Simulation summary

| Formula | Space group | Functional | Highest vibration at Γ, with the longitudinal shift [cm⁻¹] | Static birefringence |
|---|---|---|---|---|
| Cu1 Na2 O4 Ti1 | P1̄, #2 | r2SCAN+U, with HSE06's ε∞ | 741 | 3.07 |